According to r²SCAN, near-interface trivalent silicon (two N back bonds, one O back bond), Si2N2O on Si(001) (3.4 Å into the amorphous Si2N2O from interface 2, total charge 0, reaction: Si• + H2O → Si-OH + H) (remark: one path at one site in one model; the bonds that change differ from those named; the released atom ends up bonded, not free; not checked against measurements) has an energy of the transition state relative to the neutral dangling bond alone and H2O in the gas of 1.23 eV and an energy of the final state relative to the neutral dangling bond alone and H2O in the gas of -0.58 eV.

At the RPBE level, a Ga dangling bond backed by two As atoms and one O atom near the Al2O3 interface with the cation-terminated (001) face of In0.5Ga0.5As (0.5 Å into the In0.5Ga0.5As from interface 1, the upper cation-terminated (001) face of In0.5Ga0.5As against Al2O3, total charge 0, reaction: Ga• + H2O → Ga-OH + H) (remark: one path at one site in one model; the released atom ends up bonded, not free; not checked against measurements) shows an energy of the transition state relative to the neutral dangling bond alone and H2O in the gas of 1.14 eV.